Simulation summary

With rev-vdW-DF2, we obtain for the reaction ZrI4* + AlH3* → AlH3I* + ZrI3* on Al-terminated D023-ZrAl3(110) a Zr-I distance in the transition state (breaking bond) of 3.99 Å, a I-Al distance in the transition state (forming bond) of 2.93 Å, a magnitude of the transition state's imaginary frequency (rigid slab) of 29 cm-1, a net Bader charge on the adsorbate in the transition state of -2.22 e and a zero-point correction to the forward barrier of -0.03 eV.